reaction Ru(C6H6)(chd)(g) → Ru(s) + 2 C6H6(g) + H2(g), chd: 1,3-cyclohexadiene
functional: ωB97M(2) with measured sublimation enthalpies
remark: the same calculation in ωB97M-V missed its lab check
heat of reaction at 298 K (ΔH): -0.48 eV

reaction MoHCp(CO)3(g) + 1/12 (CH3)3CNH2(g) → Mo(s) + 5/3 CH2CHCCH(g) + 1/12 CH3CN(g) + 3/2 CO2(g)
functional: ωB97M(2) with measured sublimation enthalpies
remark: the same calculation in ωB97M-V missed its lab check
heat of reaction at 298 K (ΔH): 2.96 eV